trigonal Y₃BiSe₂ [P3̄m1] by DFT-r2SCAN -> net spin moment 0.00 Bohr magnetons per atom
Ti2GeN [P63/mmc] by DFT-PBEsol -> net spin moment 0.00 Bohr magnetons per atom
monoclinic Y₃SnSe₂ [C2/c] by DFT-r2SCAN -> net spin moment 0.00 Bohr magnetons per atom
RbHI2 [I4/mcm] by DFT-r2SCAN -> net spin moment 0.00 Bohr magnetons per atom
η-Mo3Fe3N [Fd-3m] by DFT-r2SCAN -> net spin moment 1.20 Bohr magnetons per atom
monoclinic Co₃(P₂O₇)₂ [P2₁/c] by r²SCAN+U -> net spin moment 0.00 Bohr magnetons per atom
Mg16Al12Sn [I-43m] by DFT-r2SCAN -> net spin moment 0.00 Bohr magnetons per atom
tetragonal Sr₃YIr₈ [P4̄m2] by DFT-r2SCAN -> net spin moment 0.00 Bohr magnetons per atom
orthorhombic Na₃BeAlSi₂O₈ [P2₁2₁2] by DFT-r2SCAN -> net spin moment 0.00 Bohr magnetons per atom
Nb2O2(Se2O5)(SeO3)2 [Pc] by r²SCAN+rVV10 -> net spin moment 0.00 Bohr magnetons per atom
orthorhombic DySc₂Bi [Cmcm] by DFT-r2SCAN (remark: 4f moments left out) -> net spin moment 0.00 Bohr magnetons per atom
trigonal FeZrSbO₆ [P312] by DFT-r2SCAN -> net spin moment 0.00 Bohr magnetons per atom